Formula, Space group, Case, Method, Substitution energy [eV]
CaLa2Si2, "P4/mbm, tetragonal", "point defect Ge_Si, site fraction 1/12", PET-OMat-S (machine-learned potential), -0.3